Calculated properties

Formula & Space group & Method & Result \\
\hline
double perovskite Ba2ZnMoO6 & - & r²SCAN & rms displacement along one axis at 0 K (Ba) 0.035 Å; rms displacement along one axis at 0 K (Zn) 0.043 Å; rms displacement along one axis at 0 K (Mo) 0.031 Å; rms displacement along one axis at 0 K (O) 0.059 Å \\
Ba3Pt2O9 & R-3c & r²SCAN & rms displacement along one axis at 0 K (Ba) 0.039 Å; rms displacement along one axis at 0 K (Pt) 0.028 Å; rms displacement along one axis at 0 K (O) 0.061 Å \\
BaLa2MnS5 & I4/mcm & r²SCAN & rms displacement along one axis at 0 K (Ba) 0.044 Å; rms displacement along one axis at 0 K (La) 0.037 Å; rms displacement along one axis at 0 K (Mn) 0.046 Å; rms displacement along one axis at 0 K (S) 0.057 Å \\
RbCd(CO3)F & P-6c2 & r²SCAN & rms displacement along one axis at 0 K (Rb) 0.050 Å; rms displacement along one axis at 0 K (Cd) 0.042 Å; rms displacement along one axis at 0 K (C) 0.054 Å; rms displacement along one axis at 0 K (O) 0.066 Å; rms displacement along one axis at 0 K (F) 0.077 Å \\
Ca2TeF2 & I4/mmm & r²SCAN & rms displacement along one axis at 0 K (Ca) 0.051 Å; rms displacement along one axis at 0 K (Te) 0.041 Å; rms displacement along one axis at 0 K (F) 0.062 Å \\
ordered W0.5Mo0.5Te1.5Se0.5 & P3m1 & r2SCAN+rVV10 & rms displacement along one axis at 0 K (W) 0.029 Å; rms displacement along one axis at 0 K (Mo) 0.033 Å; rms displacement along one axis at 0 K (Te) 0.034 Å; rms displacement along one axis at 0 K (Se) 0.037 Å \\
Rb2MnF6 & Fm-3m & r2SCAN+U & rms displacement along one axis at 0 K (Rb) 0.053 Å; rms displacement along one axis at 0 K (Mn) 0.046 Å; rms displacement along one axis at 0 K (F) 0.072 Å \\
HgSbP & P3m1 & r2SCAN+rVV10 & rms displacement along one axis at 0 K (Hg) 0.042 Å; rms displacement along one axis at 0 K (Sb) 0.041 Å; rms displacement along one axis at 0 K (P) 0.056 Å \\
BaSr2(PO4)2 & R-3m & r²SCAN & rms displacement along one axis at 0 K (Ba) 0.037 Å; rms displacement along one axis at 0 K (Sr) 0.042 Å; rms displacement along one axis at 0 K (P) 0.041 Å; rms displacement along one axis at 0 K (O) 0.060 Å \\
AlSiSe3 & P-31m & r2SCAN+rVV10 & rms displacement along one axis at 0 K (Al) 0.056 Å; rms displacement along one axis at 0 K (Si) 0.048 Å; rms displacement along one axis at 0 K (Se) 0.042 Å \\
SrY2O4 & Cmcm & r²SCAN & rms displacement along one axis at 0 K (Sr) 0.040 Å; rms displacement along one axis at 0 K (Y) 0.035 Å; rms displacement along one axis at 0 K (O) 0.057 Å \\
ErCu3O2(SeO3)2Cl francisite & - & r²SCAN & rms displacement along one axis at 0 K (Er) 0.032 Å; rms displacement along one axis at 0 K (Cu) 0.045 Å; rms displacement along one axis at 0 K (Se) 0.037 Å; rms displacement along one axis at 0 K (Cl) 0.077 Å; rms displacement along one axis at 0 K (O) 0.059 Å \\
CsNaHfO3 & Cmcm & r²SCAN & rms displacement along one axis at 0 K (Cs) 0.044 Å; rms displacement along one axis at 0 K (Na) 0.065 Å; rms displacement along one axis at 0 K (Hf) 0.030 Å; rms displacement along one axis at 0 K (O) 0.061 Å \\
SrAl2(PO4)2F2 & P212121 & r²SCAN & rms displacement along one axis at 0 K (Sr) 0.045 Å; rms displacement along one axis at 0 K (Al) 0.042 Å; rms displacement along one axis at 0 K (P) 0.037 Å; rms displacement along one axis at 0 K (O) 0.054 Å; rms displacement along one axis at 0 K (F) 0.056 Å \\
NaInO2 & R-3m & r²SCAN & rms displacement along one axis at 0 K (Na) 0.062 Å; rms displacement along one axis at 0 K (In) 0.032 Å; rms displacement along one axis at 0 K (O) 0.054 Å \\
K2Ti(IO3)6 & R-3 & r²SCAN & rms displacement along one axis at 0 K (K) 0.065 Å; rms displacement along one axis at 0 K (Ti) 0.043 Å; rms displacement along one axis at 0 K (I) 0.037 Å; rms displacement along one axis at 0 K (O) 0.066 Å \\